First-principles data

* Ba3Bi2O6 (I4/mmm, no. 139): a photovoltaic cell's simulation (drift-diffusion, with HSE06's gap and AMSET on r²SCAN's bands) solar cell efficiency 6.33 %, J–V curve fill factor under solar irradiation 61 %, short-circuit current per unit incident power under solar illumination 321 mA/W, open-circuit voltage under solar illumination 0.32 V
* RhSbAs (P2_1/c, no. 14), light: sun, lifetime: 1, gap: HSE06, bands: semilocal, shift: 0.16: a photovoltaic cell's simulation (drift-diffusion from r²SCAN+rVV10 and HSE06, with an input set by hand) (remark: with an input set by hand) solar cell efficiency 2.49 %, open-circuit voltage under solar illumination 0.14 V, short-circuit current per unit incident power under solar illumination 409 mA/W, J–V curve fill factor under solar irradiation 44 %
* chalcopyrite CdSiAs2 (I-42d, no. 122), light: sun, lifetime: 1, gap: HSE06, bands: semilocal: a photovoltaic cell's simulation (drift-diffusion, with HSE06's gap and AMSET on r²SCAN's bands) solar cell efficiency 18.3 %, open-circuit voltage under solar illumination 0.77 V, short-circuit current per unit incident power under solar illumination 307 mA/W, J–V curve fill factor under solar irradiation 78 %
* Ti3SnO8 (Cmmm), light: sun, lifetime: 1, gap: HSE06, bands: semilocal: a photovoltaic cell's simulation (drift-diffusion, with HSE06's gap and AMSET on r²SCAN+U's bands) solar cell efficiency 0.313 %, open-circuit voltage under solar illumination 2.32 V, short-circuit current per unit incident power under solar illumination 2 mA/W, J–V curve fill factor under solar irradiation 74 %
* Ga4SnSb2Te (I-42m, no. 121): a photovoltaic cell's simulation (drift-diffusion, with HSE06's gap and AMSET on r²SCAN's bands) solar cell efficiency 0.9 %, J–V curve fill factor under solar irradiation 34 %, short-circuit current per unit incident power under solar illumination 425 mA/W, open-circuit voltage under solar illumination 0.06 V
* Ag2ZnSnTe4 (I-4), light: sun, lifetime: 1, gap: HSE06, bands: hse06: a photovoltaic cell's simulation (drift-diffusion, with HSE06's gap and carriers and r²SCAN's spectrum) solar cell efficiency 5.71 %, open-circuit voltage under solar illumination 0.25 V, short-circuit current per unit incident power under solar illumination 401 mA/W, J–V curve fill factor under solar irradiation 57 %
* AsSe2 (P2_1, no. 4): a photovoltaic cell's simulation (drift-diffusion, with HSE06's gap and AMSET on r²SCAN's bands) solar cell efficiency 13.7 %, J–V curve fill factor under solar irradiation 75 %, short-circuit current per unit incident power under solar illumination 287 mA/W, open-circuit voltage under solar illumination 0.64 V
* zinc-blende BP: a photovoltaic cell's simulation (drift-diffusion, with HSE06's gap and AMSET on r²SCAN's bands) solar cell efficiency 0 %
* Ba3(AsO4)2 (R-3m, no. 166): a photovoltaic cell's simulation (drift-diffusion, with HSE06's gap and AMSET on r²SCAN's bands) solar cell efficiency 0 %
* CdP2 (Pna2_1, no. 33): a photovoltaic cell's simulation (drift-diffusion, with HSE06's gap and AMSET on r²SCAN's bands) solar cell efficiency 7.5 %, J–V curve fill factor under solar irradiation 85 %, short-circuit current per unit incident power under solar illumination 67 mA/W, open-circuit voltage under solar illumination 1.34 V
* BaSnS3 (Pnma, no. 62): a photovoltaic cell's simulation (drift-diffusion, with HSE06's gap and AMSET on r²SCAN's bands) solar cell efficiency 8.55 %, J–V curve fill factor under solar irradiation 78 %, short-circuit current per unit incident power under solar illumination 116 mA/W, open-circuit voltage under solar illumination 0.94 V
* Tl2HgSnTe4 (I-42m, no. 121), light: sun, lifetime: 1, gap: HSE06, bands: semilocal, shift: 0.17: a photovoltaic cell's simulation (drift-diffusion from r²SCAN and HSE06, with an input set by hand) (remark: with an input set by hand) solar cell efficiency 5.29 %, open-circuit voltage under solar illumination 0.26 V, short-circuit current per unit incident power under solar illumination 355 mA/W, J–V curve fill factor under solar irradiation 58 %